Calculated properties

compound	case	functional	remark	isotropic ⁷⁵As hyperfine coupling a [MHz]	axial ⁷⁵As hyperfine coupling b (A∥ = a + 2b) [MHz]
zinc-blende GaAs	pair made of an As antisite on the Ga site and a Ga vacancy, charge 0, spin 1/2, about C1 symmetry, nucleus: As with 4 Ga at 2.45 to 2.47 Å, 4.05 Å from the atom with the most spin	PBEsol on HSE06 geometries	probably depends on the cell's size; the isotropic part lacks core polarization; in a test radical the isotropic part was over 25% off the all-electron value	16.0	13.9